compound & case & theory & remark & thermochemical threshold energy at 0 K [eV] \\
\hline
electron-induced loss of a singly charged fluorine cation from gas-phase CuF(NH$_{2}$) leaving neutral Cu(NH$_{2}$) and 2 free electrons & - & ωB97M-V//ωB97X-D3(BJ) & not checked against measurements; the double hybrid and the other functionals disagree & 21.65 \\
the gas-phase dissociative ionization e⁻ + TaO(NH2)2 → Ta(NH2)2⁺ + O + 2 e⁻ & - & CCSD(T)//ωB97X-D3(BJ) & not checked against measurements; a ground state's spin is unsure & 14.77 \\
gas-phase dissociative ionization e⁻ + Ta(NtBu)(NMe2)3 → Ta(NtBu)(NMe2)2 + NMe2⁺ + 2 e⁻ & - & PBE0-D3(BJ)//ωB97X-D3(BJ) & not checked against measurements; a ground state's spin is unsure; the ion is taken intact, though it has a lower isomer & 12.56 \\
the gas-phase dissociative electron attachment e⁻ + SnH2Cl2 → SnHCl2 + H⁻ & - & r2SCAN-D4//ωB97X-D3(BJ) & not checked against measurements & 2.20 \\
gas-phase dissociative ionization e⁻ + SiPh → Si + Ph⁺ + 2 e⁻ & - & CCSD(T)//ωB97X-D3(BJ) & not checked against measurements & 11.77 \\
gas-phase dissociative ionization e⁻ + Ir(acac) → Ir⁺ + acac + 2 e⁻ & acac: acetylacetonato & ωB97M-V//ωB97X-D3(BJ) & not checked against measurements; includes a large, rough spin-orbit shift; a ground state's spin is unsure & 11.96 \\
fragmentation of gaseous SnH$_{3}$(SH) into SnH$_{3}$ and SH⁻ upon electron capture & - & ωB97M-V//ωB97X-D3(BJ) & not checked against measurements & 0.83 \\
gas-phase ion-pair formation e⁻ + Ir(C5Me5)(CO)2 → Ir(C5Me5)(CO)⁻ + CO⁺ + e⁻ & - & PBE0-D3(BJ)//ωB97X-D3(BJ) & not checked against measurements & 15.71 \\